{"formula": "VSnNbS6", "sg": "Cm", "xc": "rev-vdW-DF2", "mean distance from the Sn site to its 6 nearest neighbours [Å]": 2.665}